oxygen interstitial near the heterointerface of an amorphous Al2O3 film on amorphous InGaZn4O7, 5.4 Å from interface 2 in a-Al2O3, bonded to 1 O for q = +2 and to 4 Al for q = -2; HSE06 hybrid DFT (remark: one site in one model; a metastable level; not converged with the cell's size; its depth differs with its charge; this method missed its lab check; includes rebonding); vertical level above valence band of amorphous InGaZn4O7 (charge -1 to -2): 3.31 eV; relaxation energy after the vertical transition (charge -1 to -2): 2.10 eV; mass-weighted displacement ΔQ between the charge states (-1/-2): 8.2 amu^½ Å